First-principles data

- YBaCuFeO5 in No. 99, -1.5% (001) biaxial strain: LDA density of states within about 0.2 eV of the Fermi level 0.225 states/eV per atom, largest spin moment on one atom 3.550 μB
- trigonal barium silicide in No. 164: GGA-PBE density of states within about 0.2 eV of the Fermi level 0.329 states/eV per atom
- Mn6PtAl2 intermetallic in No. 189, pressurized to 5 GPa: GGA-PBEsol (remark: doubtful) density of states within about 0.2 eV of the Fermi level 1.151 states/eV per atom
- BiRuO3 (bismuth ruthenium oxide) in No. 160: LDA+U density of states within about 0.2 eV of the Fermi level 0.651 states/eV per atom
- CuCdGaO3 (copper cadmium gallium oxide) in No. 156: GGA-PBEsol (remark: doubtful: the average over energy may be far from the value at the Fermi level itself, and can even change the other way) density of states within about 0.2 eV of the Fermi level 0.523 states/eV per atom
- MnCoP in P-62m: GGA-PBEsol density of states within about 0.2 eV of the Fermi level 0.601 states/eV per atom, largest spin moment on one atom 2.606 μB
- AgTlSe2 (silver thallium selenide) in No. 166: GGA-PBEsol density of states within about 0.2 eV of the Fermi level 0.635 states/eV per atom, mean Fermi velocity 5.677 10⁵ m/s, energy relative to the P3m1 structure -40.77 meV/atom
- CoV2Se4 (cobalt vanadium selenide) in No. 12, +2% strain along [100], no Poisson relaxation: LDA density of states within about 0.2 eV of the Fermi level 0.798 states/eV per atom, energy relative to the unstrained cell 4.453 meV/atom, uniaxial stress, positive in tension 4.218 GPa
- Co2Pt2PdNi intermetallic in No. 12, -1% (001) biaxial strain: BLYP density of states within about 0.2 eV of the Fermi level 1.088 states/eV per atom, spin polarisation near the Fermi level -62.08 %, largest spin moment on one atom 1.895 μB
- MgNi4PbSi2 (magnesium nickel lead silicide) in No. 187: GGA-PBE density of states within about 0.2 eV of the Fermi level 0.295 states/eV per atom
- SrHfSb6 (strontium hafnium antimonide) in No. 8, pressurized to 6 GPa: GGA-PBEsol density of states within about 0.2 eV of the Fermi level 0.451 states/eV per atom
- α-Ta2C in P-3m1, +2% biaxial strain in the (0001) plane, other dimensions held: GGA-PBEsol density of states within about 0.2 eV of the Fermi level 0.249 states/eV per atom, mean Fermi velocity 4.245 10⁵ m/s, energy relative to the unstrained cell 20.65 meV/atom, mean in-plane stress, positive in tension 12.08 GPa
- TiWRu2 intermetallic in No. 123: GGA-PBE density of states within about 0.2 eV of the Fermi level 0.714 states/eV per atom, mean Fermi velocity 4.520 10⁵ m/s
- InGaAsSb in No. 160, +2% [0001] uniaxial strain: GGA-PBEsol density of states within about 0.2 eV of the Fermi level 0.131 states/eV per atom, energy relative to the unstrained cell 2.935 meV/atom, uniaxial stress, positive in tension 1.649 GPa
- Fe4CoNi intermetallic in No. 38, under +1.5% shear between [010] and [100]: GGA-PBE density of states within about 0.2 eV of the Fermi level 0.921 states/eV per atom, spin polarisation near the Fermi level -63.85 %, largest spin moment on one atom 2.744 μB, energy relative to the unstrained cell 0.994 meV/atom, shear stress 1.800 GPa
- α-aluminium: r²SCAN density of states within about 0.2 eV of the Fermi level 0.356 states/eV per atom, mean Fermi velocity 15.29 10⁵ m/s, melting point 1106 K [experiment: melting point 660 °C (cubic)]
- VCoB2 in I-4m2: GGA-PBE density of states within about 0.2 eV of the Fermi level 0.493 states/eV per atom
- MnP-type NiSi in Pnma, +2% biaxial strain in the (001) plane: GGA-PBEsol density of states within about 0.2 eV of the Fermi level 0.263 states/eV per atom
- CuMgSe2 (copper magnesium selenide) in No. 160, -2% [0001] uniaxial strain: GGA-PBEsol density of states within about 0.2 eV of the Fermi level 0.607 states/eV per atom, mean Fermi velocity 3.552 10⁵ m/s, energy relative to the unstrained cell 1.641 meV/atom, uniaxial stress, positive in tension -1.027 GPa
- MoAs2 (molybdenum diarsenide) in No. 139: PBE+D3(BJ) density of states within about 0.2 eV of the Fermi level 0.681 states/eV per atom
- CuGeO2 in No. 36, -3% biaxial (001) strain at constant perpendicular cell length: GGA-PBE density of states within about 0.2 eV of the Fermi level 0.316 states/eV per atom, energy relative to the unstrained cell 19.36 meV/atom, mean in-plane stress, positive in tension -8.749 GPa
- ordered Sn1.5Si0.5C in No. 156, -2.4% (0001) biaxial strain: rVV10 density of states within about 0.2 eV of the Fermi level 0.261 states/eV per atom, energy relative to the unstrained cell 15.36 meV/atom, mean in-plane stress, positive in tension -5.546 GPa
- MoReSe4 in P-6m2: GGA-PBE density of states within about 0.2 eV of the Fermi level 0.554 states/eV per atom
- GaAlNAs in No. 156: LDA density of states within about 0.2 eV of the Fermi level 0.101 states/eV per atom